DFT results

r2SCAN+D3(BJ) predicts that the neutral v_{Cd} defect (site 4 of 4) in ordered Mg₀.₂₅Cd₀.₅Zn₀.₂₅O in Cm (supercell size: 32 atoms, reference: pure elements) (remark: doubtful: it includes the strain energy of another functional's geometry) has a ΔEf of 5.58 eV.
PBEsol predicts that a neutral O vacancy (next to 4 La) in La6ZrO12 in R-3 (38-atom cell, from the pure elements) has a ΔEf of -0.38 eV.
LDA predicts that the neutral Cᵢ defect in Ti₃HfCN₃ in Amm2 (supercell size: 32 atoms, reference: pure elements) (remark: doubtful: it includes the strain energy of another functional's geometry) has a ΔEf of 4.61 eV.
HSE06 predicts that a neutral Si vacancy (next to 8 Si, 2 Ti, 1 V and 1 Zr) in ZrTi2VSi8 in Amm2 (36-atom cell, from the pure elements) (remark: doubtful: it includes the strain energy of another functional's geometry) has a ΔEf of 0.90 eV.
LDA gives the neutral Oᵢ defect in LaTaN₂O in Pmc2₁ (supercell size: 40 atoms, reference: pure elements) (remark: doubtful: it includes the strain energy of another functional's geometry) a ΔEf of -1.21 eV.
rVV10 predicts that the neutral Hᵢ defect in WSTe in P-6m2 (supercell size: 24 atoms, reference: pure elements) has a ΔEf of 0.35 eV.
r2SCAN predicts that a neutral Hf vacancy (next to 3 Se and 3 Te) in a sheet of Hf2PtSe3Te3 (27-atom cell, from the pure elements) has a ΔEf of 5.91 eV.
PET-OMat-S+D3(BJ) (machine-learned potential) gives a neutral As vacancy (site 6 of 7) in Ga3Al5As7Sb in Cm (32-atom cell, from the pure elements) a ΔEf of 3.37 eV.
PET-OMat-S (machine-learned potential) gives the neutral v_{Se} defect (site 6 of 8) in ordered Cd₀.₈₇₅Hg₀.₁₂₅Se in P3m1 (supercell size: 48 atoms, reference: pure elements) a ΔEf of 2.79 eV.
r2SCAN predicts that a neutral Al vacancy (next to 6 Al and 6 W) in TiWAlC in P-6m2 (32-atom cell, from the pure elements) has a ΔEf of 2.15 eV.
r2SCAN gives a neutral Ga vacancy (site 3 of 3) in MgLa2Au3Ga4 in P-4m2 (30-atom cell, from the pure elements) a ΔEf of 1.40 eV.
r2SCAN gives a neutral Hg vacancy (site 2 of 2) in CdHg2Zn3Te6 in Cm (36-atom cell, from the pure elements) a ΔEf of 1.89 eV.
LDA predicts that a neutral Pb-on-Hg antisite in Pb2HgS2I2 in C2/m (35-atom cell, from the pure elements) (remark: doubtful: it includes the strain energy of another functional's geometry) has a ΔEf of -0.10 eV.
PBEsol gives the neutral Mn_{Zn} defect in Mn₂ZnC in P6₃/mmc (supercell size: 32 atoms, reference: pure elements) a ΔEf of 1.22 eV.
r2SCAN gives the neutral v_{Zn} defect in antiperovskite Fe₃ZnC (supercell size: 35 atoms, reference: pure elements) a ΔEf of 1.83 eV.
r2SCAN predicts that the neutral Znᵢ defect in Zn₆SSe₂Te₃ in P3m1 (supercell size: 36 atoms, reference: pure elements) has a ΔEf of 1.91 eV.